DFT results

Calculations on substitutional Pt at the Ti site 4.6 Å below the Si/Ti-terminated C54-TiSi<sub>2</sub>(131) surface (lattice constants ordered a < b < c) with RPBE on rescaled rev-vdW-DF2 geometries (remark: the same calculation in rev-vdW-DF2 missed its lab check on pure metals) yield a formation energy of substitutional Pt on the Ti site (referenced to the elemental solids) of 0.80 eV.